Calculated properties

Calculations on a (331) slab of Tb$_{2}$Hf$_{2}$O$_{7}$ pyrochlore with r2SCAN yield a surface energy of 1.3 J/m².
With r²SCAN+rVV10, we obtain for a (111) slab of BeB$_{2}$CN$_{4}$ in Cm (remark: may be polar) a surface energy of 2.6 J/m².
Calculations on a (103) slab of MgTi$_{2}$N$_{3}$ in Immm with r2SCAN yield a surface energy of 1.3 J/m².
With r²SCAN+U, we obtain for a (101) slab of Cu$_{3}$VO$_{4}$ in I$\bar{4}$2m (remark: perhaps lowered by a distortion) a surface energy of 0.6 J/m².
With r2SCAN, we obtain for a (103) slab of FeCo$_{2}$Si$_{6}$ in I4/mmm a surface energy of 1.6 J/m².
Calculations on a (01$\bar{1}$3) slab of GeSbTe in P3m1 with r²SCAN+rVV10 yield a surface energy of 0.4 J/m².
Calculations on a (121) slab of LiUCo$_{2}$B$_{8}$ in Pmc2$_{1}$ with r2SCAN yield a surface energy of 2.1 J/m².
With r²SCAN+rVV10, we obtain for a (11$\bar{2}$0) slab of WAs$_{2}$Te$_{2}$ in R3m a surface energy of 1.0 J/m².